First-principles data

| formula | case | method | remark | E$_a$ relative to separately adsorbed reactants [eV] |
|---|---|---|---|---|
| reaction MoCp2Cl2* + H* → MoCp2Cl* + HCl* on Mo(110) precovered with 11.4 H per nm² | A = 1.75 nm² | RPBE//rev-vdW-DF2 | an adsorbed state may be short-lived; a lower path, on which other bonds change too, may exist; only an estimate, as no saddle converged | 3.74 |
| reaction Ir(EtCp)(cod)* + O* → Ir(cyclo[CCH2CH2CHCHCH2CH2CH])(EtCp)* + OH* on Ir(211) precovered with 7.7 O per nm² | 1.82 nm² cell, cod: 1,5-cyclooctadiene | RPBE//rev-vdW-DF2 | - | 1.67 |